DFT results

aqueous cleavage of the Si-H bond of SiH(SiH3)2-H (a cluster model of silicon) by water (helped by ethylenediamine), 1 M etchant, 3 more waters treated explicitly, associative channel by ωB97M-V/SMD//B3LYP-D4 (remark: this method missed its lab check; the change with temperature is unreliable) => Gibbs energy barrier at 80 °C (largest rise from the reactants or any minimum reached first) 94.7 kJ/mol, log10 of the Eyring rate per bond in s⁻¹ (80 °C, 1 mol/L of etchant) -1.1
clean (0001) surface of ruthenium, reaction Ru(EtCp)(NC4H4) → Ru(EtCp)* + NC4H4* (Ru(EtCp)(NC4H4) = (ethylcyclopentadienyl)(pyrrolyl)ruthenium) at a full inhibitor layer of butanethiol (bound by BuSH → C4H9S* + ½ H2; 5.7 per nm²), less one molecule per cell,, cell footprint 1.57 nm² by rev-vdW-DF2//r²SCAN+rVV10 (remark: not checked against measurements; an unconfirmed saddle; the inhibitors move aside, over an unknown barrier; the top may be a constrained point on the way into the layer) => transition-state energy (relative to the separated reactants) 2.29 eV, activation barrier (from the adsorbed state) 2.85 eV, shift of the transition-state energy by the inhibitor (inhibited less uninhibited surface, each at its best site) 5.46 eV
gas-phase ligand exchange Mo(CH2CHCH2)Cp(CO)2 + AlCl3 → Mo(CH2CHCH2)Cl(CO)2 + AlCpCl2 by PW6B95-D3(BJ)//ωB97X-D3(BJ) (remark: not checked against measurements) => reaction enthalpy at 298 K 158.1 kJ/mol
gaseous Nb(O)Me2⁻, triplet, anion of: dimethyloxoniobium by ωB97X-D3(BJ) (remark: a ground state's spin is unsure) => Nb-O distance 1.735 Å, Nb-C distance (center to ligand) 2.276 Å, C-Nb-C angle 119 degrees, C-Nb-O angle 120 degrees
the reaction Mo(Cp)* → Mo* + (Cp)* on Mo(110) precovered with 10.7 O per nm², 1.12 nm² cell by harmonic transition-state theory on optB88-vdW//rev-vdW-DF2 (remark: the same calculation in rev-vdW-DF2 missed its lab check on clean surfaces' barriers; the layer rearranges into a higher form than its reference, and a lower one may exist; the layer has a lower arrangement that the search missed; the saddle has no imaginary mode on a rigid slab; DFT didn't follow the whole path) => log10 of the backward rate constant in s⁻¹ (300 °C, per site at unit coverages) -1.8
dissociative electron capture by Y(NH2)3 in the gas phase giving Y(NH2)2 + NH2⁻ by B2GP-PLYP-D3(BJ)//ωB97X-D3(BJ) (remark: not checked against measurements) => thermochemical threshold energy at 0 K 3.48 eV
surface pair a-Si3N4 (NH2 at 4.3 nm⁻², NH at 4.3 nm⁻²) versus a-SiO2 (OH at 4.1 nm⁻²), initial uptake of bis(cyclopentadienyl)dimethylhafnium with no inhibitor, partial pressure of the precursor: 10 Pa by transition-state theory on HSE06-D3(BJ)//r²SCAN+rVV10 (no better than guessing on published processes) (remark: r2SCAN+rVV10 missed its lab check on sticking probabilities; first steps on ideal surfaces, not a film's selectivity; one patch of a glass that a learned potential made; the slab has a lower form; this approach missed its lab check on selectivity) => log10 of the uptake rate on Si3N4 over that on SiO2 (150 °C) -6.6, log10 of the uptake rate on Si3N4 over that on SiO2 (250 °C) -6.7, log10 of the uptake rate on Si3N4 over that on SiO2 (350 °C) -6.6
amorphous mixed oxide of indium, gallium and zinc in the atomic proportions 3:2:1, H atom (of a hydroxyl; nearest O at 0.985 and 1.79 Å; its O has In at 2.09 Å (which has 5 O), In at 2.19 Å (6 O)) at interstitial H (charge +1; as a hydroxyl; nearest metals In at 2.5 Å, In at 2.7 Å, In at 2.7 Å, In at 2.9 Å and Ga at 2.9 Å) by HSE06 on r²SCAN geometries (remark: such values missed their lab check, which had only other elements; a learned potential made the glass) => quadrupole coupling C_Q of ²H 0.235 MHz, field-gradient asymmetry η 0.05
the gas-phase dissociation SnCl4(SMe2)⁻ → SnCl3(SMe2) + Cl⁻ by ωB97M-V//ωB97X-D3(BJ) (remark: not checked against measurements) => dissociation energy at 0 K 2.13 eV
initially clean (0001) facet of α-phase Al2O3 with HCl adsorbed to a surface density of 15.3 × 10¹⁴ molecules/cm², simulation cell with a 1.37 nm² cross-section parallel to the surface by HSE06//r²SCAN+rVV10 (remark: a rebuilt layer, which a real surface needn't reach) => shift of the vacuum level from the unmodified surface (against the potential deep in the slab) 2.93 eV
barium-doped Hf0.5Zr0.5O2 in the polar Pca2_1 phase, Ba on 3.12% of cation sites with compensating V_O on 1.56% of O sites, (001)-oriented film, ε = +1% (biaxial), one Zr16Hf15BaO63 special quasirandom structure, monodomain, x1 along the long cell axis, x3 along P referenced to fluorite by DFT-LDA (remark: not checked against measurements) => elastic constant C11 355 GPa, elastic constant C22 361 GPa, elastic constant C33 348 GPa, elastic constant C23 116 GPa, elastic constant C13 111 GPa, elastic constant C12 130 GPa
RbHg2 [Imma], r2SCAN-relaxed structure, a < b < c by GGA-PBEsol => ballistic conductance per area (across the (001) plane) 0.308 ×10¹⁵ S/m², ballistic conductance per area (across the (100) plane) 0.383 ×10¹⁵ S/m², ballistic conductance per area (across the (010) plane) 0.361 ×10¹⁵ S/m², ballistic conductance per area (across the (110) plane) 0.376 ×10¹⁵ S/m², ballistic conductance per area (across the (101) plane) 0.353 ×10¹⁵ S/m², ballistic conductance per area (across the (011) plane) 0.331 ×10¹⁵ S/m²
dissociation of adsorbed SiBr2I into SiBr2* and I* on Si-terminated TaSi2(10-12) by harmonic transition-state theory on r²SCAN+rVV10//rev-vdW-DF2 (remark: the same calculation in rev-vdW-DF2 missed its lab check on barriers; the surface itself rearranges) => log10 of the backward rate constant in s⁻¹ (300 °C, per site at unit coverages) 8.5
Y2AlGe3 [Pnma], r2SCAN structure, axes b < a < c by PBEsol + Boltzmann transport with a constant mean free path (remark: not checked against measurements) => transverse orbital magnetoresistance Δρ/ρ (averaged over three axes, with field times mean free path at 100 T nm) 2.9 %, transverse orbital magnetoresistance Δρ/ρ (averaged over three axes, with field times mean free path at 1000 T nm) 57 %, longitudinal orbital magnetoresistance Δρ/ρ (averaged over three axes, with field times mean free path at 100 T nm) 1.3 %, longitudinal orbital magnetoresistance Δρ/ρ (averaged over three axes, with field times mean free path at 1000 T nm) 22 %
Cu(hfac)(vtms) adsorbed on Al-terminated θ-CuAl2(001) precovered with 15.9 Al per nm², 1.83 nm² cell, hfac: hexafluoroacetylacetonate, vtms: vinyltrimethylsilane, SiC5H12 by rev-vdW-DF2 (remark: the surface itself rearranges; a bond is so stretched that an adsorbate may be little more than its pieces; an adsorbed state may be short-lived; it may split as it lands) => net Bader charge on the adsorbate -2.48 e, work function change on adsorption 0.06 eV, highest harmonic wavenumber of the adsorbate 3088 cm-1
Zn at the coincidence interface of Ru(0001) with β-Si3N4(0001), one solute atom per 1.58 nm², matched at 25:3 surface cells, rotated by 30°, Si3N4 strained by 2.6% and 2.6% by r²SCAN (remark: this method missed its lab check; an idealized interface, with no sites tried inside the Si3N4) => Rice-Wang change in the work of separation per solute atom (negative if embrittling) (solute on the Ru fracture surface) -0.34 eV, change in the work of separation per area (solute on the Ru fracture surface) -0.03 J/m²
TiCuSi [Pnma], geometry optimized at the r²SCAN level, axis convention b < a < c by PBEsol + Boltzmann transport with a constant relaxation time (remark: the same calculation in r2SCAN missed its lab check on Hall coefficients for a constant mean free path) => ordinary weak-field Hall coefficient at 295 K (negative if electron-like) (field along a) 0.752 ×10⁻¹⁰ m³/C, ordinary weak-field Hall coefficient at 295 K (negative if electron-like) (field along b) 5.76 ×10⁻¹⁰ m³/C, ordinary weak-field Hall coefficient at 295 K (negative if electron-like) (field along c) 2.61 ×10⁻¹⁰ m³/C, ordinary weak-field Hall coefficient at 295 K (negative if electron-like) (averaged over directions) 3.04 ×10⁻¹⁰ m³/C
reaction W((CH3)3CN)2(N(CH3)2)* → W((CH3)3CN)2* + N(CH3)2* on W(110) by RPBE//rev-vdW-DF2 (remark: this method puts whole depositions too far uphill) => reaction energy (each species adsorbed separately) -0.55 eV
conversion of Ti(CH3CH(CH2)CH3)I3 to Ti(CH3C(CH2)CH3)I3 + H (all species adsorbed) on the Al termination of Al3Ti(110) by optB88-vdW//rev-vdW-DF2 (remark: the same calculation in rev-vdW-DF2 missed its lab check; further bonds break past the saddle) => activation barrier from the adsorbed reactant 1.22 eV
aqueous reaction in which H2O2 oxidizes the silicon–silicon bond of SiHF-Si on an edge of the hydrogen-capped ten-silicon cage representing the silicon (100) face, 3 additional explicit water molecules, 1 M etchant, stepwise oxidation by ωB97M-V/C-PCM//B3LYP-D4 (remark: this method missed its lab check) => Gibbs energy of the reactant complex relative to the separated reactants (25 °C) 25.5 kJ/mol, Gibbs energy of the intermediate relative to the separated reactants (adduct, 25 °C) 52.1 kJ/mol, Gibbs energy of the second transition state relative to the separated reactants (Si-O forms, Si-Si breaks, O-O breaks and 2 H transfers, 25 °C) 98.4 kJ/mol, Gibbs energy of the product complex relative to the separated reactants (25 °C) -471.1 kJ/mol
glassy Ga2O3, O atom (bonded to 4 Ga at 1.98 to 2.15 Å), pristine, quenched model 2 by LAK on r²SCAN geometries (remark: such values missed their lab check; a learned potential made the glass; the sign means little, as η is near 1) => quadrupole coupling C_Q of ¹⁷O 2.43 MHz
indium monoarsenide [F-43m], Sb on In's site at the intrinsic stacking fault on (111), charge q = 0, vs. the same site in the bulk crystal by HSE06 on r²SCAN geometries (VASP) (remark: not checked against measurements) => site energy (0.4 Å from the fault's middle towards the cation face, in hexagonal stacking) -0.076 eV, site energy (3.1 Å from the fault's middle towards the anion face, in hexagonal stacking) -0.021 eV
gas-phase dissociative ionization e⁻ + TiCl(OMe)3 → Ti(OMe)3⁺ + Cl + 2 e⁻ by r²SCAN-D4//ωB97X-D3(BJ) (remark: not checked against measurements) => thermochemical threshold energy at 0 K 10.96 eV
aluminium nitride [P6_3mc], ordered alloy with P on 1 of 8 N sites, hexagonal wurtzite, P3m1-symmetric Al8N7P cell with no net charge, shear deformation in the (10-10)[-12-10] system, otherwise stress-free by r²SCAN => strain normal to the plane (at 1.4% shear strain) 0.0 %, strain normal to the plane (at 3.5% shear strain) 0.1 %, strain normal to the plane (at 7% shear strain) 0.4 %, strain normal to the plane (at 10.5% shear strain) 0.9 %, strain normal to the plane (at 14% shear strain) 1.5 %, strain normal to the plane (at 17.5% shear strain) 2.2 %
loss of one Cl atom from adsorbed SiCl4 to the Ni/Si-terminated NiSi(111) surface, leaving SiCl3* and Cl* by harmonic transition-state theory on rev-vdW-DF2 (remark: this method missed its lab check on barriers) => log10 of the forward rate constant in s⁻¹ (200 °C) 6.9, log10 of the forward rate constant in s⁻¹ (300 °C) 7.8, log10 of the forward rate constant in s⁻¹ (400 °C) 8.5, log10 of the backward rate constant in s⁻¹ (300 °C, per site at unit coverages) -5.5, log10 of the reaction probability per collision from the gas (300 °C) -4.7
the reaction RhCp(CO)2* → Rh(CO)2* + (Cp)* on Rh(111) by RPBE//rev-vdW-DF2 (remark: it probably has a faster way to split; DFT didn't follow the whole path) => activation barrier from the adsorbed reactant 0.63 eV, energy of the transition state relative to the gas-phase reactant -0.79 eV
α-cristobalite SiO2(101) surface with 4.9 single silanol groups per nm², C atom (in C8H13HfO; bonded to 3 H and C) of the adsorbed product of the step O-H* + Hf(MeCp)2Me(OMe) → O-Hf(MeCp)Me(OMe)* + MeCpH, adsorbed at an areal density of 0.61/nm² by PBEsol ΔSCF on r²SCAN+rVV10 geometries (remark: not checked against measurements; the product may have lower forms) => core-level C 1s binding-energy shift (relative to C bonded to 3 H and C in gaseous Hf(MeCp)2Me(OMe)) 0.36 eV
gas-phase dissociative electron attachment e⁻ + TaCl4(dmp) → TaCl3(dmp) + Cl⁻, dmp: 3-dimethylaminopropyl by B2GP-PLYP-D3(BJ)//ωB97X-D3(BJ) (remark: not checked against measurements) => thermochemical threshold energy at 0 K 0.43 eV
platinum [Fm-3m], free-standing 0.45 nm thick (111) film, 2-atomic-layer-thick film by r²SCAN on rescaled PBEsol geometries => density of states at the Fermi level 1.96 states/(eV atom)
CoSi(100) slab with Co/Si termination and a NO adsorbate layer, 1.17 nm² of surface per periodic cell by rev-vdW-DF2 (remark: not checked against measurements; the surface itself rearranges) => mean adsorption energy per adsorbate (negative if bound) (10.2 per nm²) -1.79 eV
Zr(CH2)(CH3) adsorbed on Si-terminated ZrSi2(021) (axes c < a < b) by rev-vdW-DF2 => net Bader charge on the adsorbate -0.21 e, work function change on adsorption (one adsorbate per 0.92 nm²) -0.47 eV, highest harmonic wavenumber of the adsorbate 2982 cm-1
gaseous AlH3(OMe2)⁺, doublet, cation of: (dimethyl ether)trihydridoaluminium by ωB97X-D3(BJ) => zero-point energy 2.750 eV